When CH3O adsorbate on Ru(0001) predosed with 1.3 cod per square nanometre (1.59 nm² cell, cod: 1,5-cyclooctadiene) is calculated with rev-vdW-DF2, the nearest surface Ru distance from adsorbate O is 2.15 Å, the C–H bond distance in the adsorbate is 1.10 Å and the C–O bond distance in the adsorbate is 1.43 Å.